DFT results

According to HSE06 hybrid DFT, Mg2Ni3Si (space group R-3m) has a DOS near EF (about ±0.2 eV) of 0.243 states/eV per atom.
At the DFT-LDA level, ordered SrRhGe0.5Si0.5 (space group P4mm, #99) (-2% biaxial strain in the (001) plane) shows a DOS near EF (about ±0.2 eV) of 0.522 states/eV per atom.
At the AM05 level, fluorite-type PtSn2 (space group Fm-3m) (+4.5% shear strain between [110] and [001]) shows a DOS near EF (about ±0.2 eV) of 0.346 states/eV per atom, a mean magnitude of the group velocity on the Fermi surface of 8.560 10⁵ m/s, a strain energy of 4.175 meV/atom and a σ_shear of 1.384 GPa.
According to OFR2, L10 NiFe (space group P4/mmm) (+3.38% shear strain between [100] and [001]) has a DOS near EF (about ±0.2 eV) of 0.589 states/eV per atom, a mean magnitude of the group velocity on the Fermi surface of 4.985 10⁵ m/s, a degree of spin polarisation around EF of -43.53 %, a maximum local spin moment of 2.653 μB, a strain energy of 5.718 meV/atom and a σ_shear of 4.602 GPa. In experiments on unstrained Fe0.5Ni0.5 (alloy, Fm-3m), the ordered moment is 2.54 μB (single crystal, for Fe, 300 K, disordered, neutron scattering).
At the DFT (PBEsol) level, Zr2CoPtCu2Ga2 (space group P-4m2, #115) shows a DOS near EF (about ±0.2 eV) of 0.645 states/eV per atom.
According to r2SCAN meta-GGA, TiPt3Al5 (space group Imm2) (+3% uniaxial strain along [100]) has a DOS near EF (about ±0.2 eV) of 0.526 states/eV per atom, a strain energy of 7.362 meV/atom and a uniaxial stress (+ tensile, − compressive) of 4.905 GPa.
At the DFT (PBEsol) level, Cu2CoAl3 (space group P4/mmm) shows a DOS near EF (about ±0.2 eV) of 0.360 states/eV per atom, a degree of spin polarisation around EF of -15.50 % and a maximum local spin moment of 0.417 μB.
At the DFT-LDA level, Sr2Pd4As3 (space group I-4m2, #119) (at 2 GPa) shows a DOS near EF (about ±0.2 eV) of 0.468 states/eV per atom.